TlGaPBi (Cc)
functional: MACE-MPA-0 (machine-learned potential)
B_0: 43 GPa